{"compound": "In2GaAlO6", "space_group": "R3, No. 146", "method": "PBEsol+D3(BJ)", "conduction-band effective mass [m_0]": 0.21}
{"compound": "Zn2SnSiO6", "space_group": "Cm", "method": "DFT (PBE)", "conduction-band effective mass [m_0]": 0.29}
{"compound": "Al4N3F3", "space_group": "C2", "method": "DFT (PBEsol)", "conduction-band effective mass [m_0]": 0.34}
{"compound": "MgZnSnO4", "space_group": "Pmc2_1, No. 26", "method": "mBJ", "conduction-band effective mass [m_0]": 0.38}
{"compound": "GaB2Al3N6", "space_group": "P31m, No. 157", "method": "DFT (PBE)", "conduction-band effective mass [m_0]": 0.42}
{"compound": "Y4Sc2AlInN8", "space_group": "P1, No. 1", "method": "rev-vdW-DF2", "conduction-band effective mass [m_0]": 0.42}
{"compound": "zinc-blende ScN", "space_group": "F-43m", "method": "DFT (PBE)", "remark": "doubtful", "conduction-band effective mass [m_0]": 0.84}
{"compound": "Mg2SiGeP4", "space_group": "I-4", "method": "r2SCAN meta-GGA", "remark": "doubtful", "conduction-band effective mass [m_0]": 0.38}
{"compound": "Mg2SnSiN4", "space_group": "Pc, No. 7", "method": "DFT (PBEsol)", "conduction-band effective mass [m_0]": 0.27}
{"compound": "NiClI", "space_group": "R3m, No. 160", "method": "LDA (VWN)+U", "conduction-band effective mass [m_0]": 1.69}
{"compound": "Sb4S3Te3", "space_group": "Cm, No. 8", "system": "two-dimensional crystal, 1 layer thick", "method": "PBE+D3(BJ)", "conduction-band effective mass [m_0]": 0.15}
{"compound": "Sb3GaSeS3Te2", "space_group": "Cm, No. 8", "method": "rev-vdW-DF2", "remark": "doubtful: the gap is so narrow that the bands may be inverted", "conduction-band effective mass [m_0]": 0.23}
{"compound": "CaMgRb2F6", "space_group": "Fm-3m, No. 225", "method": "DFT (PBEsol)", "conduction-band effective mass [m_0]": 0.48}
{"compound": "SnGeBi4Te8", "space_group": "C2/m, No. 12", "system": "two-dimensional crystal, 1 layer thick", "method": "PW91", "conduction-band effective mass [m_0]": 0.11}
{"compound": "Ga4TeSeS2", "space_group": "Cm", "system": "sheet, 2 layers", "method": "r²SCAN+D3(BJ)", "remark": "doubtful", "conduction-band effective mass [m_0]": 0.27}
{"compound": "boron nitride", "space_group": "P-6m2, No. 187", "method": "rev-vdW-DF2", "conduction-band effective mass [m_0]": 0.84}
{"compound": "4H-plumbous iodide", "system": "two-dimensional crystal, number of layers: 3", "method": "PBE+D3(BJ)", "conduction-band effective mass [m_0]": 0.25}
{"compound": "3R-molybdenum(IV) selenide", "system": "two-dimensional crystal, 1 layer thick", "method": "r²SCAN+rVV10", "conduction-band effective mass [m_0]": 0.50}
{"compound": "tungsten(IV) sulfide", "space_group": "P6_3/mmc, No. 194", "system": "two-dimensional crystal, number of layers: 3", "method": "DFT (PBEsol)", "conduction-band effective mass [m_0]": 0.55}
{"compound": "Al4AsP3", "space_group": "P-43m, No. 215", "method": "revPBE+D3(BJ)", "conduction-band effective mass [m_0]": 0.30}
{"compound": "ZrSSe", "space_group": "P3m1, No. 156", "method": "rev-vdW-DF2", "conduction-band effective mass [m_0]": 0.51}
{"compound": "boron monoarsenide", "space_group": "P3m1, No. 156", "system": "two-dimensional crystal, 1 layer thick", "method": "rev-vdW-DF2", "conduction-band effective mass [m_0]": 0.16}
{"compound": "2H-tungsten(IV) telluride", "method": "revPBE", "conduction-band effective mass [m_0]": 0.43}
{"compound": "ScInSe3", "space_group": "P3m1, No. 156", "method": "PBE+D3(BJ)", "conduction-band effective mass [m_0]": 0.18}
{"compound": "TiSiN2O", "space_group": "Cc", "method": "DFT-LDA", "remark": "doubtful", "conduction-band effective mass [m_0]": 3.61}
{"compound": "CdHgZn2S4", "space_group": "P3m1, No. 156", "method": "DFT (PBE)", "conduction-band effective mass [m_0]": 0.10}
{"compound": "La3YAl4O12", "space_group": "Im-3m, No. 229", "method": "r²SCAN+D3(BJ)-ATM", "conduction-band effective mass [m_0]": 0.54}
{"compound": "Zr2SSe3", "space_group": "Cm, No. 8", "system": "two-dimensional crystal, 1 layer thick", "method": "DFT-LDA", "conduction-band effective mass [m_0]": 0.37}
{"compound": "YZnSiN3", "space_group": "Cc", "method": "r2SCAN meta-GGA", "conduction-band effective mass [m_0]": 0.64}
{"compound": "SnGeSi2O8", "space_group": "Pmmm, No. 47", "method": "DFT-LDA", "conduction-band effective mass [m_0]": 0.31}
{"compound": "SnGeS4", "space_group": "I4_1/a, No. 88", "system": "two-dimensional crystal, number of layers: 2", "method": "r²SCAN+D3(BJ)", "conduction-band effective mass [m_0]": 0.27}
{"compound": "CdMgZn4O6", "space_group": "R3, No. 146", "method": "DFT (PBEsol)", "conduction-band effective mass [m_0]": 0.16}